compound & space group & functional & remark & formation energy per atom [eV/atom] \\
\hline
orthorhombic ordered MgSe₀.₆Te₀.₄ & #44 & PBEsol+D3(BJ) & doubtful: it includes the strain energy of another functional's geometry & -0.99 \\
rhombohedral ZnCd₃STe₃ & #160 & HSE06 & - & -0.61 \\
tetragonal As₂O₂Se & #139 & PBEsol & - & -0.59 \\
AgCdPO4 & I-4 & optB88-vdW & - & -1.55 \\
Sr3In4O9 & R3 & SevenNet-0 (machine-learned potential) & - & -2.04 \\
InBiO4 & C2/c & r²SCAN & - & -1.25 \\
cubic AuNaK₂F₆ & #225 & PBEsol & doubtful: a missing or small moment may come from starting with too little spin, or none & -2.02 \\
tetragonal GaAgNi₂ & #139 & HSE06 & - & -0.08 \\
K4Na2AsP & P-6m2 & r2SCAN+D3(BJ) & doubtful: it includes the strain energy of another functional's geometry & -0.48 \\
orthorhombic Ca₈N₂Bi₂TeSe & #38 & HSE06 & - & -1.29 \\
trigonal Li₂SrS₂ & #164 & rev-vdW-DF2 & - & -1.81 \\
cubic GaPd₂Y & #225 & PBEsol & - & -0.80 \\
Au3Zn2Al & Cmmm & HSE06 & - & -0.29 \\
monoclinic CrNb₆ & #12 & MACE-MPA-0 (machine-learned potential) & - & 0.04 \\
HfRh2Pd & P4/mmm & WC & - & -0.76 \\
triclinic AuSH & #2 & HSE06+D3(BJ) & - & 0.00 \\
Zr4SnPN2 & P-6m2 & MACE-MPA-0 (machine-learned potential) & - & -1.31 \\
Sc2BAlN4 & P3m1 & LDA+SOC & - & -1.35 \\
monoclinic TlRb₂Gd₃S₆ & #12 & HSE06 & - & -1.89 \\
orthorhombic Pt₂W & #63 & MS2 & doubtful: it includes the strain energy of another functional's geometry & -0.35 \\
monoclinic HgMg₂N₂ & #12 & SevenNet-l3i5 (machine-learned potential) & - & -0.19 \\
monoclinic ordered Mo₀.₇₅W₀.₂₅C & #8 & r²SCAN & - & 0.25 \\
rhombohedral PbSrNa₂Br₆ & #146 & WC & - & -1.73 \\
cubic ZnCdTl₂F₆ & #225 & PET-MAD-S 1.6 (machine-learned potential) & - & -2.34 \\